Formula	System	Functional	Remark	Result
hydroxylated α-cristobalite SiO2(101) (single silanols, 4.9 OH/nm²)	surface O atom (bonded to H and Si, and to Hf of the adsorbate; donating an H bond to O; level with the adsorbate-free surface's top heavy atom) beside the adsorbed product of the step O-Hf(NEtMe)3* + N2H4 → O-Hf(NEtMe)2(NHNH2)* + HNEtMe (earlier: Hf(NEtMe)4 binds at O-H and loses NEtMe as HNEtMe), coverage 0.61 per nm²	r²SCAN+rVV10	the product may have lower forms	O–H bond length 0.97 Å; O–Si bond length 1.69 Å; distance from surface O to the bonded Hf atom of the adsorbate 2.38 Å; donated H-bond length (H···O) 2.09 Å
Al2O3 (amorphous, 7.2 surface OH per nm²)	surface O atom (bonded to H and Al, and to Si of the adsorbate; 0.1 Å below the adsorbate-free surface's top heavy atom) beside intact adsorbed SiHCl3, coverage 0.90 per nm²	r²SCAN+rVV10	one small patch, and a learned potential made the glass; the surface is metastable, as it has a lower form; at best metastable, as a reacted form is lower; a bond of the surface opens	O–H bond length 0.96 Å; O–Al bond length 1.84 Å; distance from surface O to the bonded Si atom of the adsorbate 1.85 Å